We ran r2SCAN+SOC on Sr3Zn3BiAs2H3 (R3) and found that its electron effective mass is 0.12 electron masses.